formula  space group  case  functional  mean NN distance [angstrom]  extent of the slab's atomic coordinates along the surface normal [angstrom]  minimum atomic pair distance r_min [angstrom]
SrIrCuZn  R3m  (11-20) surface, 6.4 Å film  r2SCAN meta-GGA  2.573  4.492  2.436